Simulation summary

Within r2SCAN+rVV10, a Pca2_1 HfO2 (011) slab in vacuum (8 cation layers) (polar c axis, 1 O replaced by N on the positive surface and 1 by F on the negative surface per 37 Å² cell) (remark: not checked against measurements; the k-mesh can miss a band edge) is found to have an EA (bulk band edge, positive polar face) of 1.45 eV and an electron affinity from the bulk CBM at the negative polar surface of 1.63 eV.
a nonpolar o-phase (Pbcn) ZrO2 (110) film with 4 layers of metal ions and vacuum on both sides (indices based on a 5.0 × 5.6 × 5.2 Å unit cell, bare surfaces) was studied in r2SCAN+rVV10 (remark: not checked against measurements; the Pbcn crystal isn't quite a minimum; it may have no barrier to the lower form; only metastable; the k-mesh can miss a band edge), where its mean electron affinity χ of the two faces, referenced to the bulk conduction band minimum equals 1.52 eV.
a free-standing wurtzite (P6_3mc) GaN(10-10) slab with 6 cation layers (2×1 slab model with a 33 Å² cross section, 5 H2O added to each of its two faces) was studied in r2SCAN+rVV10 (remark: not checked against measurements; some molecules are loosely bound and turn easily; sensitive to the arrangement of H; the k-mesh can miss a band edge), where its mean electron affinity χ of the two faces, referenced to the bulk conduction band minimum equals 4.68 eV.
Within r2SCAN+rVV10, a free-standing fluorite (Fm-3m) CeO2(111) slab with 5 cation layers (adsorbate-free) (remark: not checked against measurements; the k-mesh can miss a band edge) is found to have a mean electron affinity χ of the two faces, referenced to the bulk conduction band minimum of 4.50 eV.
Within r2SCAN+rVV10, a Pca2_1 Hf0.5Zr0.5O2 (100) slab in vacuum (6 cation layers) (polarization along the c axis, alternating Hf/Zr layers, coverage of 1 HCl per 26 Å² on each surface) (remark: not checked against measurements; sensitive to the arrangement of H; the k-mesh can miss a band edge) is found to have an EA (bulk band edge, positive polar face) of 3.85 eV and an electron affinity from the bulk CBM at the negative polar surface of 4.07 eV.
Within r2SCAN+rVV10, a free-standing (101) film of 7 cation layers cut from rutile (P42/mnm) SnO2 (bare) (remark: not checked against measurements; the k-mesh can miss a band edge) is found to have a mean electron affinity χ of the two faces, referenced to the bulk conduction band minimum of 6.01 eV.
a (100)-cut slab of B1-MgO (Fm-3m) with 8 cationic layers and vacuum on both sides (2×2 slab model with a 35 Å² cross section, 2 H2O added to each of its two faces) was studied in r2SCAN+rVV10 (remark: not checked against measurements; sensitive to the arrangement of H; the k-mesh can miss a band edge), where its mean electron affinity χ of the two faces, referenced to the bulk conduction band minimum equals -0.11 eV.
brookite TiO2(100) (Pbca, free-standing slab, 6 cation layers) (reference cell for hkl: 9.2 × 5.4 × 5.1 Å, adsorbate loading per face: 4 H2O per 28 Å²) was studied in one-shot HSE06 on r2SCAN+rVV10 orbitals and geometries (remark: not checked against measurements; some molecules are loosely bound and turn easily; sensitive to the arrangement of H; one-shot gaps come out too wide in this compound; the k-mesh can miss a band edge), where its mean electron affinity χ of the two faces, referenced to the bulk conduction band minimum equals 3.08 eV.